Calculated properties

Within rMS-RPBEl, HfTiPt2S8 (#10) is found to have a hole conductivity effective mass (directional harmonic mean) of 0.581 m_0.
Within r²SCAN, Cd2Zn4Se3S3 (#1) is found to have a ρ of 4.957 g/cm3, an average nearest-neighbor distance ⟨d_NN⟩ of 2.405 angstrom, a cell parameter a of 6.898 angstrom, a cell parameter along the b axis of 6.962 angstrom, a c-axis length of 6.967 angstrom and a ⟨d_NN⟩ (Zn site, 4-fold coordination) of 2.397 angstrom.